First-principles data

hybrid DFT (HSE06) predicts that H in an interstitial position complexed with H in an interstitial position in HZO (Pc) (ordered alloy, lowest-energy configuration for each charge state) (remark: not checked against measurements) has a transition level above the valence band top at a hydrostatic volume change of -1.5% (0/-2) of 3.992 eV, a transition level above the valence band top at a hydrostatic volume change of +1.5% (0/-2) of 3.983 eV, a transition level above the valence band top at -2% biaxial strain in the (001) plane (0/-2) of 3.860 eV, a transition level above the valence band top at +2% biaxial strain in the (001) plane (0/-2) of 4.073 eV, a transition level above the valence band top at -1% strain under uniaxial stress along [100] (0/-2) of 3.929 eV and a transition level above the valence band top at +1% strain under uniaxial stress along [100] (0/-2) of 4.040 eV.

HSE06-D3(BJ) on r2SCAN+rVV10 geometries predicts that free-standing graphene with a six-atom hole (one ring) (in a periodic sheet of 66 atoms) has a size of the largest atomic moment that opposes the main one (in its PAW sphere) of 0.58 μB and a size of the largest atomic moment (in its PAW sphere) of 0.58 μB.

DD-PBE0 predicts that F on O's site in amorphous InGaZnO4 (cooled at 3 K/ps) (at an O site originally bonded to Zn at 2.02 Å, In at 2.07 Å, Zn at 2.10 Å, In at 2.12 Å) (remark: a learned potential made the glass; not checked against measurements; one site in one model) has a reaction energy of filling the O vacancy (negative if favourable) (from ½F2, charge 0 when empty and +1 when filled, Fermi level at the conduction band minimum) of -3.68 eV and a reaction energy of filling the O vacancy (negative if favourable) (from ½F2, charge +2 when empty and +1 when filled, Fermi level at the conduction band minimum) of -4.90 eV.

DFT (r2SCAN) gives magnesium- and hafnium-codoped wurtzite GaN, with 8.33% and 8.33% of cation sites occupied, respectively (stress-free, one Ga40Mg4Hf4N48 SQS, homogeneous ferroelectric reversal along the path through the layered-hexagonal nonpolar reference) (remark: the same calculation in r2SCAN+rVV10 missed its lab check; real films switch at far lower fields) an intrinsic coercive field from the path's steepest slope (forward) of 31.6 MV/cm and an intrinsic coercive field from the path's steepest slope (backward) of 29.9 MV/cm.

ωB97M-V/C-PCM//B3LYP-D4 predicts that the aqueous cleavage of the Si-C bond of Si(CH2SiH3)2F-CH2SiH3 (a cluster model of SiC or SiCO) by F⁻ (3 further explicit waters, etchant at 1 mol/L, associative path) (remark: this method missed its lab check; the change with temperature is unreliable) has a log10 of the Eyring rate per bond in s⁻¹ (80 °C, 1 mol/L of etchant) of -11.5.

hybrid DFT (HSE06) gives a near-interface Si vacancy at SiO2 on Si(001) (model 3) (in the silicon, 3.4 Å away from interface 1) (remark: one site in one model; shallow levels aren't counted; a nearby site is lower; a lower state of another sort isn't counted; includes a wider rearrangement of the stack) a stable charge with the Fermi level at the VBM of Si of 0.00 e and a stable charge with the Fermi level at the CBM of Si of -1 e.

ωB97M-V//ωB97X-D3(BJ) gives the gas-phase reaction MoCl5 + SiH(OSiH3)3 → Mo(Si(OSiH3)3)Cl4 + HCl (second reactant: a molecular model of a hydride; surface modeled: silica) (remark: not checked against measurements; another of the model's groups binds in the highest saddle, which may lie too low) an activation enthalpy at 298 K (from separated reactants, doublet path) of 53.7 kJ/mol.

DD-PBE0 predicts that Cl on O's site in amorphous In-Ga-Zn oxide (In:Ga:Zn = 10:1:1) (at an O site originally bonded to In at 2.01 Å, In at 2.12 Å, In at 2.14 Å) (remark: a learned potential made the glass; not checked against measurements; one site in one model) has a reaction energy of filling the O vacancy (negative if favourable) (from ½Cl2, charge 0 when empty and +1 when filled, Fermi level at the conduction band minimum) of -1.12 eV and a reaction energy of filling the O vacancy (negative if favourable) (from ½Cl2, charge +2 when empty and +1 when filled, Fermi level at the conduction band minimum) of -2.01 eV.

RPBE//rev-vdW-DF2 predicts that the reaction CH2NH* → CH2N* + H* on Ru/Si-terminated CsCl-type RuSi(110) has an activation barrier from the adsorbed reactant of 0.97 eV and an energy of the transition state relative to the gas-phase reactant of 0.58 eV.

transition-state theory with Eckart tunneling on ωB97M-V//ωB97X-D3(BJ) predicts that the formation of Al(CH3)2 and H2O from AlH(CH3)2 and OH via gas-phase abstraction (remark: in ωB97M-V at 300 °C it's limited by collisions, so only an upper bound; overstated, as the saddle lies below the reactants) has a log10 of the rate constant in cm³ molecule⁻¹ s⁻¹ (100 °C, high-pressure limit) of -9.2, a log10 of the rate constant in cm³ molecule⁻¹ s⁻¹ (200 °C, high-pressure limit) of -9.2, a log10 of the rate constant in cm³ molecule⁻¹ s⁻¹ (300 °C, high-pressure limit) of -9.1 and a log10 of the rate constant in cm³ molecule⁻¹ s⁻¹ (400 °C, high-pressure limit) of -9.1.

B2GP-PLYP-D3(BJ)//ωB97X-D3(BJ) gives the gas-phase dissociative ionization e⁻ + Mo(CO)5(CNMe) → Mo(CO)5 + CNMe⁺ + 2 e⁻ (CNMe: methyl isocyanide) (remark: not checked against measurements) a thermochemical threshold energy at 0 K of 13.27 eV.

DFT-PBEsol predicts that polar orthorhombic HfO2 with Si substituting for 6.25% of the cations ((111) film with εxx = εyy = +1% in the film plane, one quasirandom Hf30Si2O64 supercell, monodomain, index 1 for the long axis, index 3 for the polarization direction relative to fluorite) (remark: not checked against measurements) has an elastic constant C11 of 246 GPa, an elastic constant C22 of 355 GPa, an elastic constant C33 of 355 GPa, an elastic constant C23 of 122 GPa, an elastic constant C13 of 60 GPa and an elastic constant C12 of 99 GPa.

HSE06 ΔSCF predicts that an O atom (bonded to 1 Al at 1.77 Å and 2 Hf at 2.05 to 2.57 Å; 1.6 Å from the defect's centre; 0.5 Å into the amorphous HfO2 from the interface) at an O vacancy (charge +2; 1.0 Å into the amorphous Al2O3 from the interface) in a stack of amorphous Al2O3 capped with amorphous HfO2 (remark: atoms' shifts narrowly missed their lab check; one small model of the interface; includes a wider rearrangement of the stack) has a core-level O 1s binding-energy shift (relative to the mean line inside the amorphous HfO2 without the defect) of 0.59 eV.

r2SCAN+rVV10 + harmonic transition-state theory on rescaled r2SCAN geometries and vibrations predicts that interstitial H (H_i) diffusion in osmium (P63/mmc) (w/o tunneling, ∥ [001] (fastest axis), P_H2 = 1 bar, hypothetical dilute solid solution with no compound formed) (remark: the same calculation in r2SCAN missed its lab check on activation energies) has a log10 of the permeability in atoms/(m s) (100 °C) of 0.2, a log10 of the permeability in atoms/(m s) (400 °C) of 8.7 and a log10 of the permeability in atoms/(m s) (800 °C) of 12.6.

r2SCAN on r2SCAN+rVV10 geometries gives a C atom (bonded to 3 H and C; one of 4 alike) of intact adsorbed SiH3(NiPr2) on (-111)-oriented monoclinic HfO2 after surface hydroxylation (2.3 × 10¹⁴ terminal and 2.3 × 10¹⁴ bridging OH groups/cm²) (surface coverage 0.76 nm⁻²) a Bader charge of C (ground state) of 0.09 e, a Bader charge of C (with the core hole, counting its charge) of -1.10 e, an adsorbate's gain of Bader electrons with the core hole (which overstates the charge transfer) of 0.13 and a range of the initial-state C 1s shifts over the like atoms (highest less lowest) of 0.17 eV.

RPBE ΔSCF on r2SCAN+rVV10 geometries gives a C atom (in CO; bonded to O, and to Al of the surface) of the adsorbed product of the step Ru(dmbd)(CO)3 → Ru(dmbd)(CO)2* + CO* (dmbd = 2,3-dimethylbutadiene) on bare (111)-oriented aluminum surface (surface coverage 0.91 nm⁻²) (remark: its lab check passed, but had no case like this; the product may have lower forms) a core-level C 1s binding energy (from the Fermi level, calibrated to one measured line) of 285.52 eV.